DFT results

Formula; Symmetry; Case; Functional; Remark; Result
Co2Al2Si; P-3m1; -; HSE06; -; volume per atom 12.5 A^3/atom
Tl2SiCl6; Fm-3m; -; MS2; -; heat of formation -1.10 eV/atom
BaLu2Se3; P-3m1; -; OFR2; -; DOS within ~0.2 eV of E_F 0.416 states/eV per atom
ordered AlAs0.25Sb0.75; P-4m2; +1% [100] uniaxial strain; LDA; -; volume per atom 27.2 A^3/atom
ScGa2Al3; P-4m2; -; PBEsol; -; heat of formation -0.25 eV/atom
BaCaZn; P4/nmm; -; HSE06; -; incompressibility 17 GPa
TlCdRhCl6; P312; -; HISS+SOC; -; "elastic stiffness constant C13 13.51 GPa; elastic stiffness constant C33 21.40 GPa; elastic stiffness constant C44 7.45 GPa; Poisson's ratio (Voigt–Reuss–Hill average) 0.328; longitudinal sound speed in the polycrystalline material 2.823 km/s; transverse acoustic velocity v_T in polycrystalline form 1.429 km/s"
Ru; -; -; N12; without LO-TO splitting; highest-frequency Γ mode without LO–TO splitting 257 cm^-1